Simulation summary

- La on the Si sublattice in amorphous HfO2/amorphous SiO2 between TiN(001) electrodes with 1.7 excess O per square nanometre, 3.5 Å from the electrode's outer plane at interface 2 (with the amorphous SiO2), in the amorphous SiO2, at a site bonded to 4 O, 8.6×10¹³ per cm²: PBEsol (remark: one site in one model; the defect moves or rebonds away from this site; includes another atom's leaving its site) Bader electrons gained by the electrode from the defect -0.34, charge state of the La atom by Bader charge partitioning 2.14 e
- F_O in the TiN(001)/m-HfO2(010)/TiN(001) stack with 3.7 excess O per nm², in m-HfO2, 7.4 Å from the outermost atomic plane of the electrode at interface 1, coordinated by 3 Hf, 9.4×10¹³ cm⁻²: LAK (remark: one site in one model) Bader electrons gained by the electrode from the defect 0.60, charge state of the F atom by Bader charge partitioning -0.82 e